{"compound": "YPd2Sb", "space_group": "P63/mmc", "method": "hybrid DFT (HSE06)", "electronic DOS in a window of about ±0.4 eV centered on the Fermi energy [states/eV per atom]": 0.444}
{"compound": "ScAg4", "space_group": "I4/m, no. 87", "system": "Pb_Ag defect, 4.17% Pb doping", "method": "DFT (r2SCAN)", "electronic DOS in a window of about ±0.4 eV centered on the Fermi energy [states/eV per atom]": 0.299}
{"compound": "Hf3Ni2Ge3", "space_group": "Cmcm", "system": "Zr substituting for Hf (9-fold site), 8.33% Zr", "method": "optB86b-vdW", "electronic DOS in a window of about ±0.4 eV centered on the Fermi energy [states/eV per atom]": 0.535}
{"compound": "Hf5Si4", "space_group": "P41212", "system": "Ta substituting for Hf (6-fold site), 1 in 20", "method": "r2SCAN+SOC", "electronic DOS in a window of about ±0.4 eV centered on the Fermi energy [states/eV per atom]": 0.456}